Simulation summary

Calculations on RuNiSi₄ in R3̄m, No. 166 (pressurized to 12 GPa) with DFT (PBEsol) yield a change in volume of -6.082 %.
Calculations on NiCoIn in P6₃/mmc, No. 194 (pressurized to 12 GPa) with DFT (PBE) yield a change in volume of -7.343 %.
With r2SCAN meta-GGA, we obtain for TiCrP in P6̄2m, No. 189 (pressurized to 10 GPa) a change in volume of -4.123 %.
Calculations on Hf3Ti3C4 in P3m1 (at 16 GPa) with r2SCAN meta-GGA yield a change in volume of -8.693 %.
Calculations on K₂ZrMoO₆ in P4/mmm, No. 123 (pressurized to 4 GPa) with r2SCAN meta-GGA yield a change in volume of -2.319 %.
Calculations on TaPbSe₂ in P6̄m2, No. 187 (pressurized to 2 GPa) with DFT (PBEsol) yield a change in volume of -2.708 %.
With DFT (PBEsol), we obtain for KBiF₆ in P4₂/mcm, No. 132 (pressurized to 8 GPa) a change in volume of -19.21 %.
Calculations on Cs₂AuBiBr₆ in P4/mmm, No. 123 (pressurized to 4 GPa) with DFT (PBEsol) yield a change in volume of -10.84 %.